Calculations on the reaction O-[C4H12NSi]* + TiCl4 → O-TiCl3* + [C4H12NSi]Cl at a full inhibitor layer of bis(dimethylamino)dimethylsilane (bound by SiMe2(NMe2)2 + H* → SiC4H12N* + C2H7N; 2.1 per nm²), less one molecule per cell, on amorphous SiO2 with 4.1 OH per nm² (1.45 nm² cell) with r2SCAN+rVV10 (remark: one patch of a glass that a learned potential made; the reference layer relaxed to a lower form; the slab has a lower form) yield a dTS(Si–Cl), reacting atoms of 2.59 angstrom, a dTS(Ti–O), reacting atoms of 2.08 angstrom, a dTS(Si–O), reacting atoms of 2.18 angstrom and a dTS(Ti–Cl), reacting atoms of 2.41 angstrom.